DFT results

DFT-r2SCAN predicts that the Al-decorated coherent Ir(111)/Ru(0001) interface (one solute atom per 0.77 nm², matched at 1:1 surface cells, rotated by 0°, Ru strained by 0.5% and 0.5%) (remark: this method missed its lab check; an idealized interface, with no sites tried inside the Ru; the conductor would break within itself first) has a Rice-Wang ΔW_sep per solute, solute retained on the cleaved Ru surface (< 0 embrittling) of 0.87 eV and a W_sep(segregated) − W_sep(clean), solute on the Ru free surface of 0.18 J/m².

r2SCAN+rVV10 gives the band of the wag of H bonded to Mo and Si (mixed with the motion of the slab's own bonds; one mode per cell) at the reacting site after the step Si2H6 → SiH3* + SiH3* on bare Mo(110) (1.1 nm² cell) (remark: not checked against measurements; the product may have lower forms) an infrared intensity per cell for polarization perpendicular to the surface of 1.0 km/mol.

DFT-HSE06 predicts that In_Hf defect near the interface between amorphous HfO₂ and the amorphous InGa₃Zn₂O₈ beneath it (5.7 Å into the amorphous HfO2 from interface 2, at a site bonded to 7 O, Fermi level at the VBM of amorphous InGa3Zn2O8, against tetragonal In and hcp Hf) (remark: one site in one model; includes a wider rearrangement of the stack; a hybrid's energy for a metal is a doubtful reference; not checked against measurements) has a formation energy of the defect with charge q = -1 of 8.63 eV.

r2SCAN with semicore states predicts that an O atom (bonded to 1 In and 3 Zn at 1.97 to 2.13 Å) (the lower in coupling of 2 such) in amorphous indium zinc oxide with an atomic In:Zn ratio of 1:5 (defect-free, quenched sample 6) (remark: such values missed their lab check; a learned potential made the glass) has a ¹⁷O C_Q of 2.08 MHz.